compound; space group; case; theory; result
Ga2LuGe2; No. 139; -; DFT-PBEsol; formation energy per atom -0.16 eV atom⁻¹
YLa2Mg; No. 99; -1.6% biaxial strain in the (001) plane; SOGGA; lowest zone-center optical phonon frequency (negative if imaginary) 68.92 1/cm